{"formula": "Cu2YLaAs4", "sg": "No. 99", "xc": "r2SCAN", "field gradient Vzz (Y) [×10²¹ V/m²]": 0.67, "field gradient's asymmetry (Y)": 0.00, "field gradient Vzz (Cu) [×10²¹ V/m²]": 0.86, "field gradient's asymmetry (Cu)": 0.74, "quadrupole coupling size (Cu) [MHz]": 4.57, "highest NQR line (Cu) [MHz]": 2.48}
{"formula": "Ta3Li3TeO12", "sg": "No. 1", "xc": "r2SCAN", "field gradient Vzz (Te) [×10²¹ V/m²]": 1.91, "field gradient's asymmetry (Te)": 0.68}
{"formula": "LaRuAl4", "sg": "Pmma", "xc": "r2SCAN", "field gradient Vzz (La) [×10²¹ V/m²]": 7.35, "field gradient's asymmetry (La)": 0.56, "quadrupole coupling size (La) [MHz]": 36.6, "highest NQR line (La) [MHz]": 7.58, "field gradient Vzz (Ru) [×10²¹ V/m²]": -2.90, "field gradient's asymmetry (Ru)": 0.55}
{"formula": "W3Gd2Ba6O18", "sg": "No. 166", "xc": "r2SCAN", "field gradient Vzz (Gd) [×10²¹ V/m²]": 1.33, "field gradient's asymmetry (Gd)": 0.00, "quadrupole coupling size (Gd) [MHz]": 40.9, "highest NQR line (Gd) [MHz]": 20.5}
{"formula": "Mn2BaP2", "sg": "No. 139", "xc": "r2SCAN", "field gradient Vzz (Ba) [×10²¹ V/m²]": -4.84, "field gradient's asymmetry (Ba)": 0.00, "quadrupole coupling size (Ba) [MHz]": 27.6, "highest NQR line (Ba) [MHz]": 13.8, "field gradient Vzz (Mn) [×10²¹ V/m²]": 2.88, "field gradient's asymmetry (Mn)": 0.00}
{"formula": "ScPd4Ag", "sg": "C2/m", "xc": "r2SCAN", "field gradient Vzz (Sc) [×10²¹ V/m²]": 1.43, "field gradient's asymmetry (Sc)": 0.38, "quadrupole coupling size (Sc) [MHz]": 7.61, "highest NQR line (Sc) [MHz]": 1.61, "field gradient Vzz (Ag) [×10²¹ V/m²]": 8.11, "field gradient's asymmetry (Ag)": 0.32}
{"formula": "C24H20FeN10O2", "sg": "No. 2", "xc": "r2SCAN+rVV10", "field gradient Vzz (Fe) [×10²¹ V/m²]": 15.0, "field gradient's asymmetry (Fe)": 0.13, "field gradient Vzz (O) [×10²¹ V/m²]": -12.3, "field gradient's asymmetry (O)": 0.66, "quadrupole coupling size (O) [MHz]": 7.63, "highest NQR line (O) [MHz]": 2.14}
{"formula": "SnIn6Mg5", "sg": "No. 71", "xc": "r2SCAN", "field gradient Vzz (Sn) [×10²¹ V/m²]": 6.86, "field gradient's asymmetry (Sn)": 0.36}
{"formula": "AlIn2PdIr2Zr3", "sg": "No. 38", "xc": "r2SCAN", "field gradient Vzz (Pd) [×10²¹ V/m²]": 8.18, "field gradient's asymmetry (Pd)": 0.07, "quadrupole coupling size (Pd) [MHz]": 131, "highest NQR line (Pd) [MHz]": 39.1, "field gradient Vzz (In) [×10²¹ V/m²]": 9.17, "field gradient's asymmetry (In)": 0.40}
{"formula": "CuV2", "sg": "No. 11", "xc": "r2SCAN", "field gradient Vzz (Cu) [×10²¹ V/m²]": 0.91, "field gradient's asymmetry (Cu)": 0.45, "quadrupole coupling size (Cu) [MHz]": 4.83, "highest NQR line (Cu) [MHz]": 2.50}
{"formula": "Pd2MgSb2", "sg": "No. 59", "xc": "r2SCAN", "field gradient Vzz (Mg) [×10²¹ V/m²]": 0.58, "field gradient's asymmetry (Mg)": 0.16, "quadrupole coupling size (Mg) [MHz]": 2.79, "highest NQR line (Mg) [MHz]": 0.834}
{"formula": "Zr2Fe3Si", "sg": "P63/mmc", "xc": "r2SCAN", "field gradient Vzz (Si) [×10²¹ V/m²]": -1.08, "field gradient's asymmetry (Si)": 0.00}
{"formula": "Ag2SrF8", "sg": "No. 97", "xc": "r2SCAN", "field gradient Vzz (Ag) [×10²¹ V/m²]": -21.5, "field gradient's asymmetry (Ag)": 0.09, "field gradient Vzz (Sr) [×10²¹ V/m²]": -1.00, "field gradient's asymmetry (Sr)": 0.00, "quadrupole coupling size (Sr) [MHz]": 7.38, "highest NQR line (Sr) [MHz]": 1.23}
{"formula": "Au3Mn", "sg": "No. 194", "xc": "r2SCAN", "field gradient Vzz (Mn) [×10²¹ V/m²]": -0.73, "field gradient's asymmetry (Mn)": 0.20, "quadrupole coupling size (Mn) [MHz]": 5.85, "highest NQR line (Mn) [MHz]": 1.74}
{"formula": "Sn4RhNiCa2", "sg": "No. 38", "xc": "r2SCAN", "field gradient Vzz (Ni) [×10²¹ V/m²]": 2.20, "field gradient's asymmetry (Ni)": 0.39, "quadrupole coupling size (Ni) [MHz]": 8.63, "highest NQR line (Ni) [MHz]": 4.42, "field gradient Vzz (Rh) [×10²¹ V/m²]": -3.92, "field gradient's asymmetry (Rh)": 0.87}
{"formula": "Sr4OBr6", "sg": "P63mc", "xc": "r2SCAN+rVV10", "field gradient Vzz (O) [×10²¹ V/m²]": 0.47, "field gradient's asymmetry (O)": 0.00, "quadrupole coupling size (O) [MHz]": 0.290, "highest NQR line (O) [MHz]": 0.087}